Computed values

formula; system; method; remark; result
aqueous [Sn(C₃H₄N₂)(H₂O)₃]²⁺ ion; "distorted seesaw, singlet, ligand bound by 1 ring N, protonated at ring N; ligand, in any protonation state: pyrazole"; B3LYP-D4/C-PCM with no outer waters; -; highest harmonic wavenumber 3812 cm-1
amorphous InGaZnO4 of low density (5.24 g/cm³); "O atom (bonded to 1 Ga and 3 Zn; 3.61 Å from the defect) at interstitial H (charge -1; as H on metal; nearest metals Ga at 1.6 Å, Zn at 3.1 Å, Zn at 3.2 Å, Ga at 3.2 Å and Zn at 3.3 Å)"; r2SCAN meta-GGA; "not checked against measurements; a learned potential made the glass; usually not the lowest form at this charge; without the cell's charged background, about 0.2 eV higher per unit of positive charge; with the core hole its sign may differ"; "initial-state O 1s binding-energy shift (relative to its element's mean in the defect-free film) 0.20 eV; initial-state O 1s binding-energy shift (relative to the same atom without the defect) -0.08 eV"
wet-etch step in which aqueous HF₂⁻ breaks the Ge-Si bond of the SiGe cluster model Ge(SiH₃)₂F-SiH₃; direct mechanism with no adduct intermediate, 3 additional explicit waters, etchant concentration 1 mol/L; LC-ωPBE-D3(BJ)/SMD//B3LYP-D4; "this method missed its lab check; the change with temperature is unreliable; ωB97M-V's barriers for Ge and SiGe are far above those from measured etch rates"; log10 of the Eyring rate per bond in s⁻¹ (80 °C, 1 mol/L of etchant) -12.2
complex of substitutional C_B and a neighboring H adatom in an isolated h-BN monolayer; -; rev-vdW-DF2; "the same atoms are lower as another defect; such values missed their lab check"; "transition level above valence band (+2/0) -1.16 eV; transition level relative to the vacuum level (+2/0) -7.13 eV"
gaseous TaF4(OtBu); name: (tert-butoxo)tetrafluorotantalum; ωB97M-V//ωB97X-D3(BJ); not checked against measurements; "vertical ionization energy 11.61 eV; adiabatic ionization energy (the cation is rearranged) 9.58 eV; adiabatic electron affinity 0.71 eV; anion vertical detachment energy 1.95 eV"
gas-phase reaction AsH2(tBu) + HF → AsH(tBu)F + H2; -; PBE0-D3(BJ); -; "magnitude of the transition state's imaginary frequency 1176 cm-1; F-H distance in the transition state (breaking bond) 1.321 Å; As-H distance in the transition state (breaking bond) 1.919 Å; H-H distance in the transition state (forming bond) 0.888 Å; As-F distance in the transition state (forming bond) 2.133 Å"
amorphous Si₃N₄ surface with 4.3 NH₂ nm⁻² and 4.3 NH nm⁻²; "reaction [C5H7O2]* + Ru(chd)(CO)3 → [C5H7O2]Ru(chd)(CO)2* + CO (Ru(chd)(CO)3 = tricarbonyl(1,3-cyclohexadiene)ruthenium) at a full inhibitor layer of acetylacetone (enol) (bound by Hacac + NH2* → C5H7O2* + NH3; 3.4 per nm²), less one molecule per cell,, 1.16 nm² supercell"; r²SCAN+rVV10; "not checked against measurements; a lower path may exist; from a constrained structure, not a true saddle; its edge-sharing tetrahedra may be unusually reactive; one patch of a glass that a learned potential made; the slab has a lower form"; "transition-state energy (relative to the separated reactants) 1.10 eV; activation barrier (from the adsorbed state) 1.89 eV"
gaseous SiMeBr2; name: dibromo(methyl)silicon; binary-encounter-Bethe (BEB) theory on Hartree-Fock orbitals with an ωB97M-V threshold; not checked against measurements; "peak total electron-impact ionization cross section 13.8 Å²; electron energy at the peak of the ionization cross section 63 eV"